Computed values

intermetallic Hf3V2Ga3 [P6_3/mcm, no. 193] / r2SCAN meta-GGA / average Bader charge of Hf: 1.11 e / average Bader charge of V: 0.65 e / average Bader charge of Ga: -1.55 e
BaCaCd2F8 (barium calcium cadmium fluoride) [Pmmm, no. 47] / r2SCAN meta-GGA / size of the Ca NMR quadrupolar coupling CQ: 1.52 MHz / highest Ca NQR frequency: 0.305 MHz / electric field gradient Vzz at Cd: 1.39 ×10²¹ V/m² / EFG asymmetry (Cd): 0.39
Rb3Cu2PdCl9 [P-3m1] / r2SCAN+U / average volume per atom: 23.5 Å³ per atom
MgCu2Ge (magnesium copper germanide) [Cmcm, no. 63] / r2SCAN meta-GGA / optical reflectivity R at 450 nm: 51 % / optical reflectivity R at 550 nm: 62 % / optical reflectivity R at 633 nm: 63 % / optical reflectivity R at 650 nm: 63 %
Ba3WO6 (barium tungsten oxide) [Fm-3m, no. 225] / r2SCAN meta-GGA / electric field gradient Vzz at W: 0.00 ×10²¹ V/m² / electric field gradient Vzz at O: -1.83 ×10²¹ V/m² / EFG asymmetry (O): 0.00 / size of the O NMR quadrupolar coupling CQ: 1.13 MHz / highest O NQR frequency: 0.339 MHz
defect chalcopyrite HgAl2Se4 [I-4] / r2SCAN meta-GGA / effective mass of electrons: 0.21 m_e
Mo2MnSnN (molybdenum manganese tin nitride) [P4/mmm, no. 123] / r2SCAN meta-GGA / occupation n_5p per Sn atom: 2.8 / centroid of the occupied Sn 5p PDOS (EF = 0): -4.06 eV / occupation n_2p per N atom: 4.1 / centroid of the occupied N 2p PDOS (EF = 0): -6.48 eV
intermetallic Y3Zr [P-6m2, no. 187] / r2SCAN meta-GGA / occupation n_4d per Y atom: 2.1 / centroid of the occupied Y 4d PDOS (EF = 0): -1.00 eV / occupation n_4d per Zr atom: 3.0 / centroid of the occupied Zr 4d PDOS (EF = 0): -0.99 eV
TiSnS2 (titanium tin sulfide) [P6_3/mmc, no. 194] / r2SCAN meta-GGA / centroid of the occupied S 3p PDOS (EF = 0): -3.65 eV
InCuSeS [R3m, no. 160] / r2SCAN meta-GGA / orbital-resolved DOS at EF for Cu 3d (eV⁻¹ per Cu atom): 0.23 / orbital-resolved DOS at EF for In 5s (eV⁻¹ per In atom): 0.051 / orbital-resolved DOS at EF for In 5p (eV⁻¹ per In atom): 0.025 / orbital-resolved DOS at EF for Se 4p (eV⁻¹ per Se atom): 0.28 / orbital-resolved DOS at EF for S 3p (eV⁻¹ per S atom): 0.038
CuIr5S8 (copper iridium sulfide) [F-43m, no. 216] / HSE06 hybrid DFT / maximum absolute local magnetic moment on Ir (atomic-sphere integration): 0.89 Bohr magnetons
Sr2PdCu3As4 [P-4m2] / r2SCAN meta-GGA / ε1 at 633 nm: -2.6 / imaginary part of the relative permittivity at 633 nm: 5.5
intermetallic Mg3Rh3Sn [R-3m, no. 166] / r2SCAN meta-GGA / average Bader charge of Mg: 1.57 e / average Bader charge of Rh: -1.63 e / average Bader charge of Sn: 0.20 e
Cs3Ac2NpS6 (cesium actinium neptunium sulfide) [C2/m, no. 12] / r2SCAN+rVV10 / dNN(Np–S): 2.87 Å / dNN(Ac–S): 3.00 Å / dNN(Cs–S): 3.51 Å
Ba2ZnUTe5 (barium zinc uranium telluride) [Cmc2_1, no. 36] / r2SCAN+rVV10 / average Bader charge of Ba: 1.41 e / average Bader charge of Zn: 0.53 e / average Bader charge of U: 1.77 e / average Bader charge of Te: -1.02 e
Ag2PuCl6 (silver plutonium chloride) [P2_1/c, no. 14] / r2SCAN+rVV10 shifted to the HSE06 gap / computed onset energy in excess of the band gap Eg: 0.05 eV / absorption threshold for vertical transitions at α = 10 μm⁻¹: 1.87 eV / absorption coefficient at 589 nm from direct transitions: 13 per μm / theoretical maximum power conversion efficiency of a 0.5 μm thick solar cell from direct absorption: 31.1 %
Au2P2Se6 [C2/m, no. 12] / r2SCAN+rVV10 / electric field gradient Vzz at P: 1.97 ×10²¹ V/m² / EFG asymmetry (P): 0.10
LaGdP2O8 [I-4m2, no. 119] / r2SCAN shifted to the HSE06 gap / refractive index extrapolated to infinite wavelength: 1.69 / clamped-ion dielectric permittivity ε(∞): 2.86 / refractive index at 589 nm: 1.70 / long-wavelength refractive-index anisotropy: 0.068 / Δn(589 nm): 0.070 / Abbe number: 85
hexagonal Li2O2 / r2SCAN shifted to the HSE06 gap / refractive index extrapolated to infinite wavelength: 1.66 / clamped-ion dielectric permittivity ε(∞): 2.77 / refractive index at 589 nm: 1.68 / long-wavelength refractive-index anisotropy: 0.371 / Δn(589 nm): 0.390 / Abbe number: 44
LiMnPaSe4 (lithium manganese protactinium selenide) [Imma, no. 74] / r2SCAN+rVV10 / unsigned on-site spin magnetic moment (Mn, w/ SOC): 4.33 Bohr magnetons
IrK2Br2F4 [C2/m, no. 12] / r2SCAN meta-GGA / saturation magnetization: 0.058 T
Rb2S5 (rubidium sulfide) [P2_12_12_1, no. 19] / r2SCAN+rVV10 shifted to the HSE06 gap / absorption threshold for vertical transitions at α = 1 μm⁻¹: 2.81 eV / computed onset energy in excess of the band gap Eg: 0.09 eV / absorption threshold for vertical transitions at α = 10 μm⁻¹: 3.13 eV / absorption coefficient at 589 nm from direct transitions: 0.00 per μm / theoretical maximum power conversion efficiency of a 0.5 μm thick solar cell from direct absorption: 6.6 %
RbKS (rubidium potassium sulfide) [Pnma, no. 62] / r2SCAN+rVV10 / a-axis electron effective mass: 0.32 m_e / electron m* (∥ c): 0.32 m_e / effective mass of electrons along the crystallographic b axis: 0.34 m_e
K2CrPu3O12 (potassium chromium plutonium oxide) [Cm, no. 8] / r2SCAN+U / unsigned on-site spin magnetic moment (Cr, w/ SOC): 2.25 Bohr magnetons / unsigned on-site spin magnetic moment (O, w/ SOC): 0.11 Bohr magnetons / total spin magnetic moment with spin-orbit coupling: 7.82 μB per formula unit
RbKC2 [Pnma] / r2SCAN meta-GGA / average Bader charge of Rb: 0.81 e / average Bader charge of K: 0.80 e / average Bader charge of C: -0.81 e
HfPdAl [Pnma] / r2SCAN meta-GGA / formation energy per atom: -0.72 eV/atom
CsZnAlAs2 [Cmme] / r2SCAN+rVV10 shifted to the HSE06 gap / refractive index at 589 nm for light polarized along a: 3.11 / refractive index along the b axis at 589 nm: 2.78 / refractive index at 589 nm for light polarized along c: 3.17
Na2LiInBr4 (sodium lithium indium bromide) [Cmcm, no. 63] / r2SCAN+rVV10 / computed minimum direct energy gap: 3.79 eV
intermetallic BaSc2Pt2 [I4/mmm, no. 139] / r2SCAN meta-GGA / orbital-resolved DOS at EF for Ba 5d (eV⁻¹ per Ba atom): 0.83 / orbital-resolved DOS at EF for Sc 3d (eV⁻¹ per Sc atom): 0.94 / orbital-resolved DOS at EF for Pt 5d (eV⁻¹ per Pt atom): 0.13
MgZr6N (magnesium zirconium nitride) [P-1, no. 2] / r2SCAN meta-GGA / single-crystal elastic constant C45: 4.4 GPa / single-crystal elastic constant C46: 1.8 GPa / single-crystal elastic constant C56: 15.4 GPa
LiTlTe2 [I-42d] / r2SCAN shifted to the HSE06 gap + SOC / index of refraction at 589 nm for light polarized perpendicular to the c-axis: 3.56 / refractive index at 589 nm for light polarized along c: 3.54
intermetallic LaSn2 [Cmcm, no. 63] / r2SCAN meta-GGA / N(EF) including spin-orbit coupling: 0.55 per eV per atom